First-principles data

HSE06 hybrid DFT gives Ga₃AlN₂P₂ in Cm (+1.5% strain applied along the [010] axis) a calculated minimum direct band gap of 0.942 eV, an energy difference ΔE with respect to the unstrained lattice of 2.135 meV/atom and a uniaxial stress σ (positive in tension) of 2.950 GPa. SCAN+rVV10 predicts that YSH in P6₃/mmc has a volume per atom of 15.0 Å3/atom. DFT (PBEsol) gives ScAlGe in P-62m (remark: without LO-TO splitting) a highest-frequency Γ mode without LO–TO splitting of 302 cm^-1. PET-OMAD-S+D3(BJ) (machine-learned potential) predicts that Sn2TiS2Se4 in P3m1 has a Hill shear modulus of 26.21 GPa, an E_Hill of 66.35 GPa, an elastic stiffness constant C11 of 119.8 GPa, an elastic stiffness constant C12 of 34.37 GPa, an elastic stiffness constant C13 of 23.78 GPa and an elastic stiffness constant C33 of 55.12 GPa. DFT (PBEsol) gives Sn4CGe3 in P3m1 a volume per atom of 25.1 Å3/atom. HSE06+D3(BJ) predicts that ReMoS₄ in Amm2 has a lowest zone-centre optic mode frequency (negative when imaginary) of 137.5 cm^-1. DFT (PBEsol) predicts that Pd2Cd5Ag in Cmmm (remark: without LO-TO splitting) has a highest-frequency Γ mode without LO–TO splitting of 177 cm^-1. r2SCAN meta-GGA gives Sn₄Ge₃PbSi₂ in R3m a ΔHf of 0.17 eV/atom.